Computed values

crystal & symmetry & case & theory & work function φ [eV] \\
\hline
(100)-oriented MoIr$_{8}$ surface & #139 & 4.1 Å thick & SG4 & 4.82 \\